DFT results

* HfZr3C2N2 (Cm), -4.5% biaxial strain in the (001) plane, other dimensions held: PET-OMAD-S (machine-learned potential) energy relative to the unstrained cell 100.3 meV/atom, mean in-plane stress, positive in tension -33.07 GPa
* BaNiS2 (P4/nmm), -1% uniaxial strain along [110]: PET-MAD-S 1.6 (machine-learned potential) energy relative to the unstrained cell 0.989 meV/atom, uniaxial stress, positive in tension -1.483 GPa